First-principles data

the gas-phase dissociation SnMe(OMe)⁺ → SnMe + OCH3⁺ (rearranged) by ωB97M-V//ωB97X-D3(BJ) (remark: not checked against measurements) → ΔE_diss(0 K) 2.40 eV